{"compound": "the gas-phase protolysis MoO2Br2 + HI → MoO2BrI + HBr", "method": "PW6B95-D3(BJ)//ωB97X-D3(BJ)", "remark": "the same calculation in ωB97M-V missed its lab check on activation energies", "singlet TS enthalpy relative to isolated reactants (T = 298 K) [kJ mol⁻¹]": 50.5}
{"compound": "gas-phase reaction BH2(nPr) → BH + C3H8", "method": "CCSD(T)//PBE0-D3(BJ)", "remark": "not checked against measurements", "ΔH^‡(298 K), single step [kJ mol⁻¹]": 381.6}
{"compound": "the gas-phase reaction MoCp2 + Si(NH2)4 → MoH(NHSi(NH2)3)Cp2", "system": "second reactant: a molecular model of an amino group; surface modeled: silicon nitride", "method": "PW6B95-D3(BJ)//ωB97X-D3(BJ)", "remark": "not checked against measurements", "activation enthalpy ΔH‡ at 298 K for the triplet pathway from isolated reactants [kJ mol⁻¹]": 144.7}
{"compound": "the gas-phase reaction YH3 + NH3 → YH2(NH2) + H2", "method": "r2SCAN-D4//PBE0-D3(BJ)", "remark": "not checked against measurements; the reactants first form a complex; the barrier from the reactants' complex may be much higher", "enthalpy of activation at 298 K (one step, relative to separated reactants) [kJ mol⁻¹]": -96.2}
{"compound": "gas-phase reaction Sc(OEt)3 → ScH(OEt)2 + MeCHO", "method": "PBE0-D3(BJ)", "remark": "not checked against measurements; the saddle lies below the separated products", "ΔH^‡(298 K), single step [kJ mol⁻¹]": 153.3, "ΔS^‡ for one step at 298 K, 1 bar [J/(mol K)]": -24}
{"compound": "gas-phase reaction Ir(MeCp)(C2H4)2 + NH3 → Ir(NH2)(C2H4)2 + MeCpH", "method": "PBE0-D3(BJ)", "remark": "not checked against measurements; the saddle lies below the separated products; the barrier from the reactants' complex may be much higher", "enthalpy of activation at 298 K (one step, relative to separated reactants) [kJ mol⁻¹]": 147.8, "ΔS^‡ of the elementary step at 298 K and 1 bar, vs. separated reactants [J/(mol K)]": -168}
{"compound": "gas-phase reaction Si(nPr)Cl3 + HF → Si(nPr)FCl2 + HCl", "method": "ωB97M-V//PBE0-D3(BJ)", "remark": "not checked against measurements; the barrier from the reactants' complex may be much higher", "enthalpy of activation at 298 K (one step, relative to separated reactants) [kJ mol⁻¹]": 112.1, "single-step activation free energy from separated reactants at 298 K and 1 bar [kJ mol⁻¹]": 156, "single-step activation free energy from separated reactants at 500 K and 1 bar [kJ mol⁻¹]": 186, "single-step activation free energy from separated reactants at 700 K and 1 bar [kJ mol⁻¹]": 216}
{"compound": "gas-phase reaction TiHCl3 → TiCl2 + HCl", "method": "ωB97M-V//PBE0-D3(BJ)", "remark": "not checked against measurements; spin-contaminated; the products need a change of spin", "ΔH^‡(298 K), single step [kJ mol⁻¹]": 199.0, "G_TS − G_reactants at 298 K and 1 bar, single step [kJ mol⁻¹]": 192, "G_TS − G_reactants at 500 K and 1 bar, single step [kJ mol⁻¹]": 189, "G_TS − G_reactants at 700 K and 1 bar, single step [kJ mol⁻¹]": 186}
{"compound": "gas-phase proton-transfer reaction SiF4 + N2H4 → SiF3NHNH2 + HF", "method": "ωB97M-V//ωB97X-D3(BJ)", "remark": "this method missed its lab check on activation energies", "singlet TS enthalpy relative to isolated reactants (T = 298 K) [kJ mol⁻¹]": 98.1}
{"compound": "the gas-phase reaction SnMe3(OMe) → SnHMe3 + HCHO", "method": "r2SCAN-D4//PBE0-D3(BJ)", "remark": "not checked against measurements", "ΔH^‡(298 K), single step [kJ mol⁻¹]": 196.9}
{"compound": "gas-phase protolysis WH2Cp2 + CH3OH → WH2(CH3O)Cp + CpH", "method": "r2SCAN-D4//ωB97X-D3(BJ)", "remark": "the same calculation in ωB97M-V missed its lab check on activation energies; the saddle lies below the separated products; part of the path wasn't followed, so the barrier may be higher", "singlet TS enthalpy relative to isolated reactants (T = 298 K) [kJ mol⁻¹]": 113.1}
{"compound": "gas-phase abstraction Ir(EtCp)(chd) + H → Ir(cyclo[CH2CHCHCHCHCH])(EtCp) + H2", "system": "chd: 1,3-cyclohexadiene", "method": "r2SCAN-D4//ωB97X-D3(BJ)", "remark": "the same calculation in ωB97M-V missed its lab check on activation energies", "Δ‡H at 298 K (doublet PES, referenced to separated reactants) [kJ mol⁻¹]": -14.7}
{"compound": "homogeneous gas-phase silylation step HfF4 + SiH4 → Hf(SiH3)F3 + HF", "method": "r2SCAN-D4//ωB97X-D3(BJ)", "remark": "not checked against measurements; the saddle lies below the separated products", "singlet TS enthalpy relative to isolated reactants (T = 298 K) [kJ mol⁻¹]": 183.6}
{"compound": "the gas-phase reaction SnH3(NH2) → SnH2 + NH3", "method": "ωB97M(2)//PBE0-D3(BJ)", "remark": "not checked against measurements", "ΔH^‡(298 K), single step [kJ mol⁻¹]": 211.4}
{"compound": "the gas-phase reaction VOCl3 + HF → VOFCl2 + HCl", "method": "ωB97M-V//PBE0-D3(BJ) in PySCF", "remark": "not checked against measurements; the barrier from the reactants' complex may be much higher", "enthalpy of activation at 298 K (one step, relative to separated reactants) [kJ mol⁻¹]": 45.3}
{"compound": "gas-phase reaction SiMe2(NMe2)2 + H2O → SiMe(NMe2)2(OH) + CH4", "method": "PBE0-D3(BJ)", "remark": "not checked against measurements; the barrier from the reactants' complex may be much higher", "enthalpy of activation at 298 K (one step, relative to separated reactants) [kJ mol⁻¹]": 179.9, "ΔS^‡ of the elementary step at 298 K and 1 bar, vs. separated reactants [J/(mol K)]": -172}
{"compound": "gas-phase reaction cyclo[C(CH3)CH2CH2CH2CH] → cyclo[C(CH3)CHCH2CHCH] + H2", "method": "r2SCAN+rVV10//PBE0-D3(BJ)", "remark": "the same calculation in ωB97M-V missed its lab check on main-group barriers", "ΔH‡_298 (single step) [kJ mol⁻¹]": 221.1}
{"compound": "gas-phase reaction SiH3(nBu) → SiH4 + C4H8", "system": "C4H8: 1-butene", "method": "PBE0-D3(BJ)", "remark": "not checked against measurements", "ΔH^‡(298 K), single step [kJ mol⁻¹]": 297.8, "ΔS^‡ for one step at 298 K, 1 bar [J/(mol K)]": -12}
{"compound": "the gas-phase reaction SiH3(NHiPr) → SiH4 + HN=CMe2", "method": "r2SCAN-D4//PBE0-D3(BJ)", "remark": "not checked against measurements", "ΔH^‡(298 K), single step [kJ mol⁻¹]": 279.9}
{"compound": "gas-phase reaction HfCl3(NHMe) → HfHCl3 + HN=CH2", "method": "ωB97M-V//PBE0-D3(BJ)", "remark": "not checked against measurements; the saddle lies below the separated products", "ΔH^‡(298 K), single step [kJ mol⁻¹]": 184.4, "G_TS − G_reactants at 298 K and 1 bar, single step [kJ mol⁻¹]": 188, "G_TS − G_reactants at 500 K and 1 bar, single step [kJ mol⁻¹]": 190, "G_TS − G_reactants at 700 K and 1 bar, single step [kJ mol⁻¹]": 191}
{"compound": "the gas-phase reaction Mo(MeCp)(CO)(NO) + Si(OH)2(OSiH3)2 → MoH(OSi(OH)(OSiH3)2)(MeCp)(CO)(NO)", "system": "second reactant: a molecular model of a geminal silanol; surface modeled: silica", "method": "r2SCAN-D4//ωB97X-D3(BJ)", "remark": "not checked against measurements", "singlet TS enthalpy relative to isolated reactants (T = 298 K) [kJ mol⁻¹]": -53.0}
{"compound": "the gas-phase reaction SiCl3OC(CH3)(CHC(CH3)(O)) → CH3CCC(CH3)O + SiCl3OH", "method": "RPBE//PBE0-D3(BJ)", "remark": "the same calculation in ωB97M-V missed its lab check on main-group barriers", "ΔH‡_298 (single step) [kJ mol⁻¹]": 254.3}
{"compound": "gas-phase protolysis Pt(MeCp)(CH3)3 + CH3CH(CH3)OH → Pt(CH3CH(CH3)O)(MeCp)(CH3)2 + CH4", "method": "PBE0-D3(BJ)//ωB97X-D3(BJ)", "remark": "the same calculation in ωB97M-V missed its lab check on activation energies", "singlet TS enthalpy relative to isolated reactants (T = 298 K) [kJ mol⁻¹]": 166.4}
{"compound": "gas-phase reaction CoCp(CO)2 + C6H5OH → Co(OC6H5)(CO)2 + CpH", "system": "second reactant: a molecular model of a phenolic hydroxyl; surface modeled: an oxidised carbon mask, or a resist", "method": "PW6B95-D3(BJ)//ωB97X-D3(BJ)", "remark": "not checked against measurements; part of the path wasn't followed, so the barrier may be higher", "singlet TS enthalpy relative to isolated reactants (T = 298 K) [kJ mol⁻¹]": 142.1}
{"compound": "gas-phase reaction AlH2(Me-amd) → AlH + HMe-amd", "system": "HMe-amd: N,N'-dimethylacetamidine, Me-amd: N,N'-dimethylacetamidinate", "method": "ωB97M(2)//PBE0-D3(BJ)", "remark": "the same calculation in ωB97M-V missed its lab check on main-group barriers; the saddle lies below the separated products; a bond opens before this saddle, over an unknown barrier", "ΔH‡_298 (single step) [kJ mol⁻¹]": 268.4}
{"compound": "gas-phase reaction CH3CH2SH + cyclo[OSiH2OSiH2OSiH2] → CH3CH2SSiH2OSiH2OSiH2OH", "system": "second reactant: a molecular model of a siloxane ring of three Si; surface modeled: silica", "method": "ωB97M-V//ωB97X-D3(BJ)", "remark": "not checked against measurements", "singlet TS enthalpy relative to isolated reactants (T = 298 K) [kJ mol⁻¹]": 130.7}
{"compound": "gas-phase reaction MoH2Cp2 + Si(OH)2(OSiH3)2 → MoH(OSi(OH)(OSiH3)2)Cp2 + H2", "system": "second reactant: a molecular model of a geminal silanol; surface modeled: silica", "method": "PBE0-D3(BJ)//ωB97X-D3(BJ)", "remark": "not checked against measurements", "singlet TS enthalpy relative to isolated reactants (T = 298 K) [kJ mol⁻¹]": 152.3}
{"compound": "gas-phase protolysis CoCp2 + HI → CoCpI + CpH", "method": "PW6B95-D3(BJ)//ωB97X-D3(BJ)", "remark": "the same calculation in ωB97M-V missed its lab check on activation energies", "ΔH‡(298 K) from separated reactants on the quartet surface [kJ mol⁻¹]": 60.1}
{"compound": "the gas-phase protolysis TiCl4 + N2H4 → Ti(NH2NH)Cl3 + HCl", "method": "PBE0-D3(BJ)//ωB97X-D3(BJ)", "remark": "the same calculation in ωB97M-V missed its lab check on activation energies; the saddle lies below the separated products", "singlet TS enthalpy relative to isolated reactants (T = 298 K) [kJ mol⁻¹]": -1.1}
{"compound": "gas-phase reaction Nb((CH3)3CN)(N(CH3)2)3 → Nb((CH3)3CN)(CH3NCH2)(N(CH3)2) + HN(CH3)2", "method": "rev-vdW-DF2//PBE0-D3(BJ)", "remark": "the same calculation in ωB97M-V missed its lab check on main-group barriers; the saddle lies below the separated products", "ΔH‡_298 (single step) [kJ mol⁻¹]": 129.9}
{"compound": "gas-phase reaction Zr(NMe2)3(OMe) → ZrH(NMe2)3 + HCHO", "method": "ωB97M-V//PBE0-D3(BJ)", "remark": "not checked against measurements; the saddle lies below the separated products", "ΔH^‡(298 K), single step [kJ mol⁻¹]": 235.9, "G_TS − G_reactants at 298 K and 1 bar, single step [kJ mol⁻¹]": 239, "G_TS − G_reactants at 500 K and 1 bar, single step [kJ mol⁻¹]": 240, "G_TS − G_reactants at 700 K and 1 bar, single step [kJ mol⁻¹]": 240}
{"compound": "gas-phase reaction Si(OCH3)3(CH2CH2CH3) + SiH3OH → Si(OCH3)2(OSiH3)(CH2CH2CH3) + CH3OH", "system": "second reactant: a molecular model of a lone silanol, in its smallest model; surface modeled: silica", "method": "r2SCAN-D4//ωB97X-D3(BJ)", "remark": "not checked against measurements", "singlet TS enthalpy relative to isolated reactants (T = 298 K) [kJ mol⁻¹]": 64.0}